Calculated properties

With HSE06, we obtain for a Ge substitutional on Si in Y2Cr2CSi2 (C2/m) (1 in 8) a density of states within about 0.4 eV of the Fermi level of 0.277 states/eV per atom.

With HSE06, we obtain for La3NiAl5 (P-62m) a density of states within about 0.4 eV of the Fermi level of 0.442 states/eV per atom, a shear modulus (Hill average) of 43.01 GPa, a Young's modulus (Hill average) of 106.6 GPa, an elastic constant C11 of 109.1 GPa, an elastic constant C12 of 41.76 GPa and an elastic constant C13 of 50.84 GPa.

With r2SCAN, we obtain for Rb substituting for Ba in Li2BaCaP2 (P-3m1) (1 in 4) (remark: doubtful) a lattice constant c of 7.885 Å.

Calculations on Pb2CdSeTe2(100) surface (C2/m) (13.0 Å film) with HSE06 yield a mean distance to the nearest neighbour of 2.880 Å, a distance between the film's outermost nuclei of 12.46 Å and a shortest distance between two atoms of 2.652 Å.

With r2SCAN, we obtain for Ti3V(110) surface (Cmcm) (10.8 Å film) a work function of 3.32 eV.

Calculations on U2N2Te(101) surface (I4/mmm) (7.3 Å film) with HSE06 yield an ionization potential of 3.13 eV.

With HSE06, we obtain for Y5ScN6 (C2/m) a volume of 14.0 Å³/atom.

Calculations on LaFe2Si (R3m) with PBEsol+DMFT yield a largest lasting moment of a d shell in the paramagnet of 1.334 μB and a largest instantaneous moment of a d shell of 2.154 μB.

Calculations on NiPt(001) surface (I4_1/amd) (5.7 Å film) with PBEsol yield a density of states within about 0.2 eV of the Fermi level of 1.864 states/eV per atom, a spin polarisation near the Fermi level of -30.43 %, a largest spin moment on one atom of 0.728 μB and an orbital moment of the most magnetic element of 0.021 μB.

With r2SCAN, we obtain for a Pd substitutional on Ni (site 1 of 3) in Mg3Ni5O8 (R-3m) (1 in 10) (remark: not the ground state; doubtful: the cells may be in different spin or electronic states, so their differences needn't come from the stated change) a substitution energy of 1.94 eV.

With HSE06, we obtain for the (10-10) surface of TaCrGe (P-62m) (11.6 Å film) a magnetic moment of 0.39 μB/atom.

Calculations on BaVSn2F8(010) surface (P-1) (11.0 Å film) with vdW-DF2 yield a largest spin moment on one atom of 2.652 μB.